Calculated properties

| Formula | Case | Theory | Remark | Result |
|---|---|---|---|---|
| gaseous AuMe(C2H4) | name: (ethylene)(methyl)gold | binary-encounter-Bethe (BEB) theory on G0W0 levels//ωB97X-D3(BJ) | not checked against measurements | total electron ionization cross section at 10 eV 0.236 Å²; total electron ionization cross section at 12 eV 1.16 Å²; total electron ionization cross section at 15 eV 3.18 Å²; total electron ionization cross section at 20 eV 6.74 Å²; total electron ionization cross section at 30 eV 11.7 Å²; total electron ionization cross section at 50 eV 15.5 Å² |
| gaseous Si(allyl)Me3 | name: (allyl)trimethylsilane | binary-encounter-Bethe (BEB) theory on G0W0 levels//ωB97X-D3(BJ) | not checked against measurements | total electron ionization cross section at 10 eV 0.145 Å²; total electron ionization cross section at 12 eV 0.805 Å²; total electron ionization cross section at 15 eV 2.95 Å²; total electron ionization cross section at 20 eV 8.04 Å²; total electron ionization cross section at 30 eV 15.2 Å²; total electron ionization cross section at 50 eV 20.6 Å² |
| gaseous SiF2(OSiH3) | name: difluoro(siloxo)silicon | binary-encounter-Bethe (BEB) theory on G0W0 levels//ωB97X-D3(BJ) | not checked against measurements | total electron ionization cross section at 10 eV 0.00557 Å²; total electron ionization cross section at 12 eV 0.134 Å²; total electron ionization cross section at 15 eV 0.718 Å²; total electron ionization cross section at 20 eV 2.58 Å²; total electron ionization cross section at 30 eV 5.90 Å²; total electron ionization cross section at 50 eV 8.92 Å² |
| gaseous AlMe3(NH3) | name: amminetrimethylaluminium | binary-encounter-Bethe (BEB) theory on G0W0 levels//ωB97X-D3(BJ) | not checked against measurements | total electron ionization cross section at 10 eV 0.241 Å²; total electron ionization cross section at 12 eV 1.01 Å²; total electron ionization cross section at 15 eV 3.17 Å²; total electron ionization cross section at 20 eV 7.14 Å²; total electron ionization cross section at 30 eV 12.6 Å²; total electron ionization cross section at 50 eV 16.6 Å² |
| gaseous BCpCl2 | name: dichloro(cyclopentadienyl)borane | binary-encounter-Bethe (BEB) theory on G0W0 levels//ωB97X-D3(BJ) | not checked against measurements | total electron ionization cross section at 10 eV 0.214 Å²; total electron ionization cross section at 12 eV 0.769 Å²; total electron ionization cross section at 15 eV 3.03 Å²; total electron ionization cross section at 20 eV 7.61 Å²; total electron ionization cross section at 30 eV 14.2 Å²; total electron ionization cross section at 50 eV 19.4 Å² |
| gaseous WHCl3 | name: trichlorohydridotungsten | binary-encounter-Bethe (BEB) theory on G0W0 levels//ωB97X-D3(BJ) | not checked against measurements | total electron ionization cross section at 10 eV 0.231 Å²; total electron ionization cross section at 12 eV 0.546 Å²; total electron ionization cross section at 15 eV 2.48 Å²; total electron ionization cross section at 20 eV 6.56 Å²; total electron ionization cross section at 30 eV 11.6 Å²; total electron ionization cross section at 50 eV 15.3 Å² |
| gaseous InCl(OH) | name: chloro(hydroxo)indium | binary-encounter-Bethe (BEB) theory on G0W0 levels//ωB97X-D3(BJ) | not checked against measurements | total electron ionization cross section at 10 eV 0.0893 Å²; total electron ionization cross section at 12 eV 0.421 Å²; total electron ionization cross section at 15 eV 1.77 Å²; total electron ionization cross section at 20 eV 3.90 Å²; total electron ionization cross section at 30 eV 6.67 Å²; total electron ionization cross section at 50 eV 9.20 Å² |
| gaseous SiF2(OtBu) | name: (tert-butoxo)difluorosilicon | binary-encounter-Bethe (BEB) theory on G0W0 levels//ωB97X-D3(BJ) | not checked against measurements | total electron ionization cross section at 10 eV 0.0474 Å²; total electron ionization cross section at 12 eV 0.239 Å²; total electron ionization cross section at 15 eV 1.23 Å²; total electron ionization cross section at 20 eV 4.56 Å²; total electron ionization cross section at 30 eV 10.2 Å²; total electron ionization cross section at 50 eV 15.5 Å² |
| gaseous PtOBr2 | name: dibromooxoplatinum | binary-encounter-Bethe (BEB) theory on G0W0 levels//ωB97X-D3(BJ) | not checked against measurements; a ground state's spin is unsure | total electron ionization cross section at 10 eV 0.00439 Å²; total electron ionization cross section at 12 eV 0.652 Å²; total electron ionization cross section at 15 eV 2.82 Å²; total electron ionization cross section at 20 eV 6.48 Å²; total electron ionization cross section at 30 eV 11.2 Å²; total electron ionization cross section at 50 eV 14.8 Å² |
| gaseous PtF | name: platinum monofluoride | binary-encounter-Bethe (BEB) theory on Hartree-Fock orbitals with an ωB97M-V threshold | not checked against measurements; its ionization threshold is unsure | total electron ionization cross section at 10 eV 0.00315 Å²; total electron ionization cross section at 12 eV 0.303 Å² |
| gaseous TiMeF2 | name: difluoro(methyl)titanium | binary-encounter-Bethe (BEB) theory on G0W0 levels//ωB97X-D3(BJ) | not checked against measurements | total electron ionization cross section at 10 eV 0.0509 Å²; total electron ionization cross section at 12 eV 0.281 Å²; total electron ionization cross section at 15 eV 0.785 Å²; total electron ionization cross section at 20 eV 2.66 Å²; total electron ionization cross section at 30 eV 5.45 Å²; total electron ionization cross section at 50 eV 8.00 Å² |
| gaseous SiPh | name: phenylsilicon | binary-encounter-Bethe (BEB) theory on Hartree-Fock orbitals with an ωB97M-V threshold | not checked against measurements | total electron ionization cross section at 10 eV 1.20 Å² |